First-principles data

With RPBE//rev-vdW-DF2, we obtain for the reaction MoCl4* + SiH3* → MoCl3* + SiH3Cl* on Si-terminated Mo5Si3(110) (remark: this method puts whole depositions too far uphill; a bond is so stretched that an adsorbate may be little more than its pieces) a reaction energy for separately adsorbed reactants and products of -0.62 eV.
Calculations on TiCl4* + Si* → SiCl* + TiCl3* on Ti5Si3(0001) (mixed Si/Ti termination) with r2SCAN+rVV10//rev-vdW-DF2 (remark: this method puts whole depositions too far uphill; run without spin, with rev-vdW-DF2's change with spin added; the program warned about an electronic state) yield a reaction energy for separately adsorbed reactants and products of -0.77 eV.
With RPBE//rev-vdW-DF2, we obtain for dissociation of adsorbed AlH(CH3) into adsorbed AlH and CH3 on the Al-terminated (110) surface of D0₂₃ ZrAl3 (remark: this method puts whole depositions too far uphill) a reaction energy for separately adsorbed reactants and products of 0.41 eV.
With RPBE//rev-vdW-DF2, we obtain for the reaction TaH(NH2)Cp2* → TaHCp2* + NH2* on N-terminated ε-TaN(10-11) (remark: this method puts whole depositions too far uphill; an adsorbate's ring lies on the surface, and has nearly left its metal) a reaction energy for separately adsorbed reactants and products of -1.40 eV.
Calculations on the reaction La-O + HF → La-F + H-O of one molecule with one La-O bond in amorphous La2Hf2O7 (at one 2.55 Å bond picked as typical, with the attacked La bonded to 8 O, and the leaving O to 1 Hf and 3 La at angles of 90°, 102° and 103° to the bond) with r2SCAN on r2SCAN+rVV10 geometries (remark: the same calculation in r2SCAN+rVV10 missed its lab check on reaction energies; a learned potential made the glass; other bonds change too; the search is unsure in glasses with a metal; the molecule falls apart with no barrier; the attacked bond doesn't fully break) yield an energy of reaction from the separated gas molecule and glass, negative when energetically favored of -0.28 eV.
With HSE06-D3(BJ)//r2SCAN+rVV10 with a CCSD(T) cluster correction, we obtain for the etch step (*Ge)GeH3 → *GeH + GeH2(g) (GeH2 leaving; once the site has reacted with 2 H2) on H/Si0.5Ge0.5(100)-(2×1) at a coverage of one H on each dimer atom (1.22 nm² cell) (remark: r2SCAN+rVV10 missed its lab check on desorption; may include the relief of strain in an etched pit; one random arrangement of the alloy) a ΔE_rxn (to separated products) of 2.12 eV.
Calculations on the decomposition of SiClF2* into SiF2* and Cl* over the Mo/Si-terminated (110) facet of MoSi2 in its tetragonal phase with RPBE//rev-vdW-DF2 (remark: not checked against measurements) yield a reaction energy for separately adsorbed reactants and products of -0.04 eV.
With RPBE//r2SCAN+rVV10, we obtain for the reaction O-H* + MgCp2 → O-Mg(C5H5)* + CpH (first ligand exchange) on hydroxylated monoclinic ZrO2(-111), with 4.5 bridging OH per nm² (1.33 nm² cell) (remark: not checked against measurements) a net energy change from isolated reactants to isolated products of 0.18 eV, a final-state energy with the by-product desorbed, referenced to the isolated reactants (best site found) of -0.74 eV, a pre-desorption reaction energy E_rxn (vs. separated reactants) of 0.46 eV and a gaseous product desorption energy of -0.28 eV.
With RPBE//r2SCAN+rVV10, we obtain for the ligand transfer F* + AlCl(CH3)2 → Cl* + AlF(CH3)2, which hands Cl to a top La atom (originally bonded to 9 F; already with 1 Cl in place of as many F) on (0001) surface of LaF3 (1.33 nm² cell) (remark: not checked against measurements; other bonds change too; the ligand ends on another atom) an energy of reaction between the separated reactants and the separated products of -0.13 eV.
With r2SCAN+rVV10//rev-vdW-DF2, we obtain for adsorbed Si3H8 reacting with adsorbed Cl to give adsorbed SiH3SiH2SiH2 plus adsorbed HCl on the Si-terminated (10-12) surface of NbSi2 precovered with 9.1 Cl per nm² (1.53 nm² cell) (remark: not checked against measurements; the surface itself rearranges; an adsorbed state may be short-lived; it may split as it lands; the layer rearranges into a higher form than its reference, and a lower one may exist; the layer rearranges into a lower form than its reference; the layer has a lower arrangement that the search missed; the search may have missed a lower arrangement of the layer; may include a further rebuilding of the surface) a reaction energy for separately adsorbed reactants and products of 0.56 eV.
Calculations on the etch step (*N)(*O)2Si(NH2) + HF(g) + NH3(g) → (*N)(*O)2SiF + NH3(g) + NH3(g) (HF replacing NH2, with NH3 as the proton's relay) on amorphous Si2N2O surface with 1.7 NH2/nm², 3.4 OH/nm² and 3.4 NH/nm² (at the Si that starts bonded to O at 1.63, O at 1.64, N at 1.71 and N at 1.72 Å, whose 1.71 Å bond breaks, 1.18 nm² cell) with r2SCAN+rVV10 (remark: not checked against measurements; its edge-sharing tetrahedra may be unusually reactive; one patch of a glass that a learned potential made; one site of one small amorphous model; the surface is metastable, as it has a lower form) yield a net energy change from isolated reactants to isolated products of -0.91 eV, an energy change on forming the adsorbed products from the separated reactants of -2.22 eV and a combined desorption energy of the two volatile products of 1.31 eV.
Calculations on the etch step (*N)2(*NH)SiF + HF(g) + H2O(g) → (*N)2SiF2···*NH2 + H2O(g) (HF adding across the Si-N back bond (to *NH), with H2O as the proton's relay; biaxially strained by -4%) on β-Si3N4(0001) slab capped with 6.0 NH2/nm² and 6.0 NH/nm² (1.38 nm² cell) with r2SCAN+rVV10 (remark: not checked against measurements; other bonds change too) yield a net energy change from isolated reactants to isolated products of 0.22 eV, an energy change on forming the adsorbed products from the separated reactants of -0.24 eV and a desorption energy of the gas-phase product of 0.46 eV.
With r2SCAN+rVV10//rev-vdW-DF2, we obtain for the reaction CN* → C* + N* on Ir(211) precovered with 3.7 CHC per nm² (1.09 nm² cell) (remark: not checked against measurements; the search may have missed a lower arrangement of the layer) a reaction energy for separately adsorbed reactants and products of 0.58 eV.
Calculations on the reaction Ti(CH3CH(CH3)O)2* → TiO(CH3CH(CH3)O)* + CH3CHCH3* on N/Ti-terminated TiN(100) with rev-vdW-DF2 (remark: this method puts whole depositions too far uphill) yield a reaction energy for separately adsorbed reactants and products of -0.23 eV.
With optB88-vdW//rev-vdW-DF2, we obtain for H2(ads) → 2 H(ads) on Ru(0001) covered with 5.9 CO nm⁻² (1.02 nm² cell) (remark: not checked against measurements) a reaction energy for separately adsorbed reactants and products of -0.61 eV.
Calculations on the reaction InMe3 → InMe2* + Me* (dissociative adsorption) on bare Cu2O(111) (1.24 nm² cell) with rev-vdW-DF2//r2SCAN+rVV10 (remark: not checked against measurements; the reference surface relaxed to a lower form; the surface rearranged as it relaxed) yield a reaction energy ΔE_r with respect to the isolated reactants of -1.71 eV.
Calculations on the reaction HfCpCl3* → Hf(cyclo[CCHCHCHCH])Cl3* + H* on Hf/N-terminated HfN(100) with rev-vdW-DF2 (remark: this method puts whole depositions too far uphill) yield a reaction energy for separately adsorbed reactants and products of -0.67 eV.
With optB88-vdW//rev-vdW-DF2, we obtain for the reaction SiHCl3* → SiHCl2* + Cl* on Si-terminated PtSi(011) (axes b < a < c) precovered with 15.8 Si per nm² (1.58 nm² cell) (remark: not checked against measurements; the surface itself rearranges; the layer rearranges into a lower form than its reference; the layer rearranges into a higher form than its reference, and a lower one may exist; the search may have missed a lower arrangement of the layer) a reaction energy for separately adsorbed reactants and products of -1.31 eV.
Calculations on the breakup of surface-bound CH3CHC into an adsorbed CH2CHC fragment and one hydrogen adatom on the scandium/silicon-terminated (010) face of ScSi (c the shortest axis, b the longest) with rev-vdW-DF2 (remark: not checked against measurements) yield a reaction energy for separately adsorbed reactants and products of 0.00 eV.
With PBE0-D3(BJ) on r2SCAN+rVV10 geometries, we obtain for the reaction Si-H + NH3 → Si-NH2 + H2 of one molecule with one Si-H bond in silicon-rich hydrogenated amorphous silicon nitride (SiN:H) with 13% H (modelled as Si52N56H16) (at one 1.48 Å bond picked as typical, with the attacked Si bonded to H at 1.48, N at 1.75, N at 1.77 and Si at 2.41 Å, and the leaving H to 1 Si) (remark: the same calculation in r2SCAN+rVV10 missed its lab check on reaction energies; the glass is a bond-switching model; other bonds change too) a net reaction energy (zero at infinitely separated molecule and glass, byproduct evolved as free gas, exothermic negative) of -0.37 eV.
With RPBE//r2SCAN+rVV10, we obtain for the reaction Ga(CH3)3(g) + NH2* → NH(Ga(CH3)2)* + CH4(g) (exchange with a surface group; the two bonds swap partners) at a surface In atom on InN(0001) with H background coverage around the reaction site (H on three top atoms in four, a neighbouring In bears H, 1.30 nm² cell) (remark: not checked against measurements; other bonds change too; the surface rearranged as it relaxed) an E(separated products) − E(separated reactants) of -0.07 eV, a pre-desorption reaction energy, from separated reactants to adsorbed products of -0.02 eV and a product desorption energy of -0.06 eV.
With rev-vdW-DF2, we obtain for the reaction Ni(Me-amd)2* → Ni(Me-amd)* + Me-amd* on Al/Ni-terminated NiAl(110) precovered with 4.9 CN per nm² (1.64 nm² cell, Me-amd: N,N'-dimethylacetamidinate) (remark: this method puts whole depositions too far uphill) a reaction energy for separately adsorbed reactants and products of -1.03 eV.
Calculations on bond scission in CH3C(CH2)N* to give CH3CN* and CH2* on Si-terminated CoSi2(111) with a pre-existing Co adlayer of 2.7 atoms per nm² (1.12 nm² cell) with rev-vdW-DF2 (remark: not checked against measurements) yield a reaction energy for separately adsorbed reactants and products of 0.58 eV.
With RPBE//r2SCAN+rVV10, we obtain for the reaction NH2* → NH* + H* (decomposition of an adsorbed fragment; the group's H moves to a surface C atom that is two bonds from its site) at two neighbouring top atoms (C-NH2 and bare C) on otherwise hydrogen-covered diamond (111) surface (0.88 nm² cell) (remark: not checked against measurements) a ΔE_rxn of 0.05 eV.
With RPBE//rev-vdW-DF2, we obtain for CH3OH* → CH2OH* + H* on Mo(110) already carrying 6.2 × 10¹⁴ I adatoms/cm² (1.12 nm² cell) (remark: not checked against measurements) a reaction energy for separately adsorbed reactants and products of 0.39 eV.
Calculations on the reaction B-C + HBr → B-Br + H-C of one molecule with one B-C bond in a-SiBCN containing 8 at.% H (Si28B24N54C8H10 cell) (at one 1.55 Å bond picked as typical, with the attacked B bonded to 2 N and 1 C, and the leaving C to 2 B and 2 Si at angles of 99°, 111° and 118° to the bond) with r2SCAN on r2SCAN+rVV10 geometries (remark: the same calculation in r2SCAN+rVV10 missed its lab check on reaction energies; the glass is a bond-switching model; this glass's gap and easiest reactions may be those of defects; the molecule splits at another bond first) yield an energy of reaction from the separated gas molecule and glass, negative when energetically favored of 1.20 eV.
Calculations on the reaction HCl* → Cl* + H* on Al/Ru-terminated RuAl(110) with RPBE//rev-vdW-DF2 (remark: not checked against measurements) yield a reaction energy for separately adsorbed reactants and products of -1.47 eV.
Calculations on the reaction Ni(CH2CHCH2)(Cp)* + O* → Ni(CH2CHCH2)* + cyclo[CH(O)CHCHCHCH]* on Ni(111) with rev-vdW-DF2 (remark: this method puts whole depositions too far uphill) yield a reaction energy for separately adsorbed reactants and products of -0.42 eV.
Calculations on decomposition of adsorbed Zn(C2H5)2 to adsorbed Zn(C2H5) and adsorbed C2H5 on the Pt(111) surface with r2SCAN+rVV10//rev-vdW-DF2 (remark: this method puts whole depositions too far uphill) yield a reaction energy for separately adsorbed reactants and products of -1.42 eV.
Calculations on the reaction Zn(C2H5)(acac)* → Zn(acac)* + C2H5* on Co(0001) (acac: acetylacetonate) with optB88-vdW//rev-vdW-DF2 (remark: this method puts whole depositions too far uphill; a bond is so stretched that an adsorbate may be little more than its pieces) yield a reaction energy for separately adsorbed reactants and products of -0.37 eV.
With optB88-vdW//rev-vdW-DF2, we obtain for CH3CH2OH(ads) → CH2CH2OH(ads) + H(ads) on Me-amd-precovered (2.5 nm⁻²) Rh(111) (1.57 nm² cell, Me-amd: N,N'-dimethylacetamidinate) (remark: not checked against measurements) a reaction energy for separately adsorbed reactants and products of 0.30 eV.
Calculations on the etch step (*Ge)2GeBr2 + Br2(g) → (*Ge)GeBr3 + *GeBr (Br2 breaking the Ge-Ge back bond; once the site has reacted with 1 HBr) on Ge(111) with one H on each top Ge atom (1.25 nm² cell) with r2SCAN+rVV10 (remark: not checked against measurements) yield a reaction energy relative to the separated reactants, at the most favorable site found of -1.05 eV.